{"compound": "ReAlSi", "space_group": "I4mm", "system": "interstitial H", "method": "PBEsol", "volume occupied by a single inserted H atom [Å³]": 3.0, "change in total magnetization of the cell upon insertion of one H atom [μ_B]": 0.00}
{"compound": "SnCdAsP", "space_group": "I2₁2₁2₁", "system": "H in an interstitial position", "method": "r2SCAN+rVV10", "volume occupied by a single inserted H atom [Å³]": 17.2, "change in total magnetization of the cell upon insertion of one H atom [μ_B]": 0.00}
{"compound": "zirconium titanium nitride (Zr₂TiN₄)", "space_group": "Fd3̄m", "system": "H in an interstitial position", "method": "r²SCAN", "volume occupied by a single inserted H atom [Å³]": 2.2, "change in total magnetization of the cell upon insertion of one H atom [μ_B]": 0.00}
{"compound": "rock-salt NbC", "space_group": "Fm-3m", "system": "interstitial H", "method": "r²SCAN", "volume occupied by a single inserted H atom [Å³]": 3.9, "change in total magnetization of the cell upon insertion of one H atom [μ_B]": 0.00}
{"compound": "zinc tungsten nitride (ZnWN₂)", "space_group": "P6₃/mmc", "system": "H in an interstitial position", "method": "r²SCAN", "volume occupied by a single inserted H atom [Å³]": 32.2, "change in total magnetization of the cell upon insertion of one H atom [μ_B]": 0.00}
{"compound": "Al₂Re₂GeSi", "space_group": "P4mm", "system": "H in an interstitial position", "method": "r²SCAN", "remark": "in a cell of 24 atoms", "volume occupied by a single inserted H atom [Å³]": 2.9}
{"compound": "platinum tin telluride (PtSnTe)", "space_group": "P2₁3", "system": "H in an interstitial position", "method": "r²SCAN", "volume occupied by a single inserted H atom [Å³]": 6.8, "change in total magnetization of the cell upon insertion of one H atom [μ_B]": 0.00}
{"compound": "zinc aluminum tin phosphide (ZnAl₂SnP₄)", "space_group": "I4̄", "system": "H in an interstitial position", "method": "r2SCAN+rVV10", "volume occupied by a single inserted H atom [Å³]": 10.6, "change in total magnetization of the cell upon insertion of one H atom [μ_B]": 0.00}
{"compound": "antifluorite Mg2Sn", "space_group": "Fm-3m", "system": "interstitial H", "method": "r²SCAN", "volume occupied by a single inserted H atom [Å³]": 10.8, "change in total magnetization of the cell upon insertion of one H atom [μ_B]": 0.00}